First-principles data

When the coincidence interface of Rh(111) with two sheets of graphene (matched at 13:16 surface cells, rotated by 13.9°, graphene strained by -1.6% and -1.6%) is calculated with r²SCAN+rVV10 (remark: not checked against measurements; an idealized interface), the work of cleaving inside the Rh, leaving its interfacial layer attached is 5.23 J m⁻².
We ran RPBE on r²SCAN+rVV10 geometries on Ni adatom on free-standing single-layer 1H-MoS2 with a 21.8° tilt boundary of 5- and 7-fold rings containing S-S bonds (remark: the same calculation in r2SCAN+rVV10 missed its lab check) and found that its Eb at the lowest-energy site, relative to the free atom (positive = bound) is 4.64 eV, its transition-state energy relative to the isolated atom, for passage through the sheet is -3.44 eV, its energy of the lowest-energy site referenced to the adatom on the pristine sheet is -1.99 eV and its energy relative to an adatom on the pristine sheet at the transition state for passing through is -0.79 eV.
We ran r²SCAN-D4//ωB97X-D3(BJ) on the Ir(SiH3)(CO) + CO dissociation channel of the isolated Ir(SiH3)(CO)2 molecule (remark: not checked against measurements) and found that its D_0 is 2.27 eV.
When BH3 adsorbed on Ru(0001), with a full layer of H in fcc hollows (coverage 0.99 per nm², intact) is calculated with r²SCAN+rVV10 (remark: a bond of the surface opens), the E_def,surf is 0.93 eV, the E_def(adsorbate) is 2.44 eV, the ΔE_int of the deformed adsorbate and slab is -5.03 eV, the E_ads,nl (nonlocal dispersion part of the adsorption energy) is -0.21 eV, the ΔZPE of adsorption is 0.11 eV and the highest harmonic vibrational frequency of the adsorbate is 2442 cm⁻¹.
We ran r²SCAN on r²SCAN+rVV10 geometries on a free-standing (001) film of 6 cation layers cut from polar orthorhombic (Pca21) HfO2 (polar axis c, with 4 H2O taken up on each face per 26 Å² cell, faces named by its polarization as cut) (remark: the same calculation in r2SCAN+rVV10 missed its lab check; the film left that phase as it relaxed, and what it became depends on the search; rough, as the bare film leaves this phase) and found that its reaction energy per H2O taken up by the bare film (negative if exothermic) is -1.046 eV.
We ran r²SCAN+rVV10 on the reaction Si-OH + HF → Si-F + H2O of one molecule with one Si-OH bond in amorphous SiO2 with one OH group to six Si (modelled as Si36O75H6) (at one 1.61 Å bond picked as typical, with the attacked Si bonded to 4 O, and the leaving O to 1 H and 1 Si at an angle of 119° to the bond, in the product) (remark: the glass is a bond-switching model) and found that its Bader charge on the attacked Si atom is 3.27 e and its Bader charge of the molecule-derived F is -0.84 e.
We ran DFT (r2SCAN) on F on O's site next to interstitial H in ZrSiO4 (I41/amd) (charge -1, C1 symmetry, atom: the defect's H, with 1 Si as neighbours) and found that its decrease in harmonic zero-point energy on replacing hydrogen with deuterium is 76 meV.
We ran RPBE on a single Cu adatom on a 2-ML pseudomorphic Ni film on Cu(111) (remark: not checked against measurements; the added element's arrangement is assumed) and found that its lowest hopping diffusion barrier is 0.065 eV.
We ran DFT (r2SCAN) on an O atom (bonded to 2 In and 1 Ga at 1.87 to 2.10 Å) in amorphous InGaZnO4 quenched at 270 K/ps (defect-free, quenched sample 3) (remark: such values missed their lab check; a learned potential made the glass) and found that its C_Q(¹⁷O) is 5.99 MHz and its EFG asymmetry parameter η is 0.47.
When hcp Ru(11-20) capped with a thin melt-quenched TiN layer (layer of 45 atoms per nm², mean of 2 samples, 80 Å² surface cell) is calculated with DFT (r2SCAN) (remark: not checked against measurements; a learned potential made the layer; so thin a layer can crystallize, which makes the result depend on the cell), the share of surface-reflected electrons that conserve k∥ is 0.64 and the electron band-switching probability on reflection is 0.44.
When the reaction La* + 3 Cl* + Hacac(g) → La vacancy + LaCl2(acac)(g) + HCl(g) at a top La atom (originally bonded to 8 Cl) on LaCl3 (10-10) surface (1.96 nm² cell) is calculated with RPBE//r²SCAN+rVV10 (remark: r2SCAN+rVV10 missed its lab check on which materials etch), the overall ΔE per removed atom is 1.75 eV.
We ran r²SCAN-D4//ωB97X-D3(BJ) on the gas-phase dissociation PhNMe2 → C7H8N (SMILES C[N]c1ccccc1) + CH3 (parent molecule: N,N-dimethylaniline) (remark: not checked against measurements) and found that its D_0 is 2.61 eV.
When the gas-phase dissociation InBr3(OMe2)⁺ → InBr2(OMe2)⁺ + Br is calculated with ωB97M-V//ωB97X-D3(BJ) (remark: not checked against measurements), the E_diss at 0 K is 0.70 eV.
When the sublimation 1/2 Ti2(C6H18N4Si)2(NMe2)4(s) → TiC10H30N6Si(g) (C6H18N4Si has SMILES CN(C)[Si]([N-2])(N(C)C)N(C)C) (molecular crystal, space group P-1, 1 formula unit per primitive cell) is calculated with PBE0-D4//rev-vdW-DF2 (remark: the same calculation in rev-vdW-DF2 missed its lab check on differences between like compounds), the static sublimation energy without vibrational contributions is 294.0 kJ mol⁻¹ and the heat of sublimation at 298 K is 289.9 kJ mol⁻¹.
When ScRh6P4 (P-6) (r2SCAN structure) is calculated with LAK, the ballistic conductance per unit area across the (0001) plane is 0.366 ×10¹⁵ S/m², the ballistic conductance per unit area across the (10-10) plane is 0.148 ×10¹⁵ S/m², the ballistic conductance per unit area across the (11-20) plane is 0.152 ×10¹⁵ S/m² and the ballistic conductance per unit area across the (10-11) plane is 0.318 ×10¹⁵ S/m².
When Hf0.5Zr0.5O2 (Pca2₁) doped with Ti at 6.25% of the cation sublattice (stress-free, one quasi-random Hf15Zr15Ti2O64 cell, uniform polarization reversal with the polar and spacer layers swapping roles) is calculated with DFT (LDA) (remark: not checked against measurements), the energy of the switched state relative to the initial state, with the dopant sites unchanged is -0.1 meV per formula unit and the Ps along c (ΔP/2) is 57.2 μC/cm2.
We ran r²SCAN on r²SCAN+rVV10 geometries on the reaction Si-O + H2O → Si-OH + H-O of one molecule with one Si-O bond in a-Hf2Si2O5N2 (mean over 3 typical bonds) (remark: the same calculation in r2SCAN+rVV10 missed its lab check on reaction energies; a learned potential made the glass; the search is unsure in glasses with a metal; at some sites the attacked bond doesn't fully break) and found that its reaction energy relative to the gas-phase molecule and the pristine glass (negative = exothermic) is 0.74 eV.
When gaseous BCl3(OH2)⁺ (doublet, cation of: aquatrichloroboron) is calculated with ωB97X-D3(BJ), the max. Hirshfeld spin on any one Cl atom is 0.51 and the Hirshfeld spin population on the aqua ligand is 0.0.
We ran r²SCAN-D4//PBE0-D3(BJ) on the gas-phase reaction GaMe2(OiPr) + H2O → GaMe(OH)(OiPr) + CH4 (remark: not checked against measurements) and found that its ΔH(298 K) of reaction is -75.8 kJ mol⁻¹.
We ran B2GP-PLYP-D3(BJ)//ωB97X-D3(BJ) on the gas-phase dissociative electron attachment e⁻ + SiMe(OMe)3 → SiMe(OMe)2 + OCH3⁻ (remark: not checked against measurements) and found that its thermochemical threshold at 0 K is 3.74 eV.
We ran RPBE on r²SCAN geometries on Zn on Si's site in Ti5Si3 (P63/mcm) (remark: not checked against measurements) and found that its solution energy of Zn relative to bulk Zn and bulk Si is 1.80 eV.
When defect complex of an oxygen vacancy and an added hydrogen atom near the a-Al2O3/a-InGaZnO4 heterointerface (2.0 Å into the amorphous Al2O3 from interface 1) is calculated with hybrid DFT (HSE06) (remark: one site in one model), the net spin moment of the cell at charge +1 is 0.00 μ_B, the H–Al bond length, the shortest bond of the H atom, in charge state +1 is 1.674 Å and the Q(H) from IAO analysis, charge state +1 is -0.25 e.
When an adlayer of Cp on Sc/Si-terminated ScSi(010) (axes c < a < b) (1.6 nm² cell) is calculated with RPBE//rev-vdW-DF2 (remark: not checked against measurements; a forced packing, past saturation), the mean formation energy per adsorbate at 5.6 per nm², against CH4(g) and H2(g) is 7.18 eV.
We ran harmonic transition-state theory on optB88-vdW//rev-vdW-DF2 on the reaction CH3N(C)CH2CN(CH)CH3* → CH3N(C)CH2CNCH3* + CH* on Ni(111) (remark: the same calculation in rev-vdW-DF2 missed its lab check on barriers) and found that its log10(k1/s⁻¹), forward step, T = 200 °C is 8.4, its log10(k1/s⁻¹), forward step, T = 300 °C is 9.1, its log10(k1/s⁻¹), forward step, T = 400 °C is 9.7 and its log₁₀(k_−1/s⁻¹), reverse step, per site with θ = 1 for each reacting adsorbate, T = 300 °C is 1.1.
We ran RPBE//rev-vdW-DF2 on W(110) with adsorbed SiH3F (remark: the same calculation in rev-vdW-DF2 missed its lab check) and found that its adsorption energy E_ads (negative = bound) is -2.13 eV and its formation energy E_f with respect to gaseous HF, SiH4 and H2 is -3.10 eV.
When the reaction Si-N + HF → Si-F + H-N of one molecule with one Si-N bond in silicon-rich a-SiN:H ([H] = 13 at.%, cell composition Si52N56H16) (at one 1.85 Å bond picked for a low transition state, with the attacked Si bonded to 4 N, and the leaving N to 3 Si at angles of 110° and 131° to the bond) is calculated with PBE0-D3(BJ) on r²SCAN+rVV10 geometries (remark: the glass is a bond-switching model), the calculated gamma-point energy gap of the simulation cell before exposure to the molecule is 4.08 eV.
We ran HSE06 ΔSCF on r²SCAN geometries on the metal atom (of those within 4 Å) whose 1s level changes most at an O vacancy (charge +2) in amorphous oxide with a metal composition of In:Ga:Zn = 2:3:1 (remark: not checked against measurements; a learned potential made the glass; without the cell's charged background, about 0.2 eV higher per unit of positive charge; some sites include a lasting rearrangement of the glass) and found that its mean Ga 2p core-level binding-energy shift over 6 Ga sites (relative to the Ga mean in the defect-free film) is 0.31 eV, its Ga 2p binding energy minus its mean value in the defect-free film (minimum over 6 Ga sites) is -0.44 eV and its shift in Ga 2p core-electron binding energy (ΔCEBE) from the Ga average of the film without defects, maximum of 6 gallium sites is 0.70 eV.
When gaseous Ni(OMe)2⁺ (quartet, cation of: dimethoxonickel) is calculated with ωB97X-D3(BJ) (remark: a ground state's spin is unsure), the Hirshfeld charge q(Ni) is 0.66 e, the Hirshfeld charge of the least positive methoxo (OCH₃) ligand is 0.12 e, the most positive Hirshfeld fragment charge of a methoxo (OCH₃) ligand is 0.22 e, the Hirshfeld atomic spin population of nickel is 1.61, the min. Hirshfeld spin population of one OCH3 group is 0.62 and the highest Hirshfeld spin population on any one OMe ligand is 0.77.
We ran RPBE ΔSCF on r²SCAN+rVV10 geometries on a C atom (bonded to 2 H, C and Ga; one of 2 alike) of intact adsorbed GaEt3 on bare C54-TiSi2(001) (coverage 0.64 per nm²) (remark: not checked against measurements; the thin slab distorts; the surface is metastable, as it has a lower form; at best metastable, as a reacted form is lower) and found that its core-level C 1s binding-energy shift (relative to C bonded to 2 H, C and Ga in gaseous GaEt3, after adding the adsorbate-free surface's work function) is -1.95 eV.
When the gas-phase bond fission of CF2BrI yielding CFBrI + F is calculated with r²SCAN-D4//ωB97X-D3(BJ) (remark: not checked against measurements), the D_0 is 4.65 eV.
We ran r²SCAN+rVV10 on a free-standing (111) slab of polar orthorhombic (Pca21) Hf0.5Zr0.5O2 with 5 cation layers (polar axis c, Hf and Zr in alternate planes, with 3 H2O taken up on each face per 45 Å² cell) (remark: not checked against measurements) and found that its E(parent bulk) − E(monoclinic P21/c bulk) is 38.7 meV per cation.
When Al substituting for Hf paired with an O vacancy at the 180° domain wall on (010) in polar orthorhombic (Pca2₁) Hf0.5Zr0.5O2 (with the tetragonal pattern kept and the polar layers in register, cations ordered in planes that alternate along c, charge +1, defect at (0, 0, 0) and (-0.25, -0.25, -0.25) of the non-polar parent's cell, 3-fold O site, one defect per 53 Å² of wall, wall moving with oxygen staying in its cation tetrahedron) is calculated with r²SCAN on r²SCAN+rVV10 geometries (remark: not checked against measurements; the defect partly reverses its neighbours; the wall slides freely from some places; only estimated from the clean wall's barrier; uncorrected for its images' field, which can attract the wall), the overall activation energy for the domain wall to cross the defect, easier direction is 0.991 eV and the highest overall energy barrier for domain-wall motion past the defect in the harder direction is 1.603 eV.